r²SCAN-D4/SMD//B3LYP-D4 run on aqueous cleavage of the Hf-O bond of Hf(OH)3-OAl(OH)2(H2O) (a cluster model of doped or mixed HfO2) by water, hydrolytic cleavage in neat water with 3 additional explicit waters (remark: this method missed its lab check; includes the metal's uptake of water; the metal may hold too few waters; forms with a further bridge, which can be much lower, were left out) finished: Gibbs free energy of activation for Hf–O bond cleavage at 25 °C relative to the separated reactants = -31.0 kJ/mol
PBE0-D3(BJ)/SMD//B3LYP-D4 run on aqueous oxidation of the Ge-Ge bond of GeH3-GeH3 (a cluster model of germanium) by peracetic acid, 3 extra explicit waters, c(etchant) = 1 mol/L, oxidation in one step (remark: this method missed its lab check) finished: TS free energy vs. isolated reactants (2 new Ge-O bonds, Ge-Ge and O-O cleaved, H transfer) at 25 °C = 132.7 kJ/mol
PBE0-D3(BJ)/SMD//B3LYP-D4 run on aqueous-phase peroxyacetic acid oxidation of the Si-H bond in a SiH(GeH3)2-H cluster representing SiGe, 3 extra explicit waters, c(etchant) = 1 mol/L, oxidation in one step (remark: this method missed its lab check) finished: relative Gibbs energy of the TS referenced to separated reactants (Si-O forms, H-O forms, Si-H breaks, O-O breaks, H transfers, 25 °C) = 121.1 kJ/mol
LC-ωPBE-D3(BJ)/SMD//B3LYP-D4 run on the aqueous cleavage of the Hf-O bond of Hf(OH)3-OTi(OH)3 (a cluster model of doped or mixed HfO2) by acid hydrolysis with H3O⁺, 3 further explicit waters, etchant at 1 mol/L, hydrolysis (remark: this method missed its lab check; includes the metal's uptake of water; the metal may hold too few waters; forms with a further bridge, which can be much lower, were left out) finished: Gibbs free energy of activation for Hf–O bond cleavage at 25 °C relative to the separated reactants = -2.2 kJ/mol
r²SCAN-D4/SMD//B3LYP-D4 run on aqueous Ta-O scission with OH⁻ as the etching species (TaO(OH)2-OTaO(OH)2 cluster for Ta2O5), no explicit water beyond the model, etchant concentration 1 mol·L⁻¹, hydrolysis mechanism (remark: this method missed its lab check; in ωB97M-V/SMD it lies below a neighboring minimum, so is no barrier from that side; includes the metal's uptake of water; the metal may hold too few waters; with so few waters the separated reactants lie too high, so the etchant seems too reactive; forms with a further bridge, which can be much lower, were left out) finished: Gibbs free energy of activation for Ta–O bond cleavage at 25 °C relative to the separated reactants = -68.8 kJ/mol
ωB97M-V/SMD//B3LYP-D4 run on wet-chemical Si-H bond oxidation by aqueous H2SO5 in a SiH2(SiH3)-H cluster representing silicon, 3 extra explicit H2O, preassociated etchant at 1 mol/L, concerted oxidation (remark: this method missed its lab check; probably too high, as this functional overestimates saddles with a long O-O bond) finished: relative Gibbs energy of the TS referenced to separated reactants (Si-O forms, H-O forms, Si-H breaks, O-O breaks, H transfers, 25 °C) = 143.1 kJ/mol
PBE0-D3(BJ)/SMD//B3LYP-D4 run on Al-N bond breaking by H2O in the water-solvated Al(OH)2(H2O)-NHAl(OH)2(H2O) cluster model of AlN, hydrolytic cleavage in neat water with 3 additional explicit waters (remark: this method missed its lab check; includes the metal's uptake of water; the metal may hold too few waters; forms with a further bridge, which can be much lower, were left out) finished: Gibbs free energy of activation for Al–N bond cleavage at 25 °C relative to the separated reactants = 39.9 kJ/mol
PBE0-D3(BJ)/SMD//B3LYP-D4 run on H3PO4 attack on the Si–N bond of Si(SiH3)3–NHSiH3 (SiRN cluster model) in water, direct mechanism with no adduct intermediate, 3 additional explicit waters, etchant concentration 1 mol/L (remark: this method missed its lab check; no saddle was found, so a constrained structure stands in for it) finished: relative free energy of the TS (Si-O formation and Si-N cleavage, separated reactants = 0, 25 °C) = 62.0 kJ/mol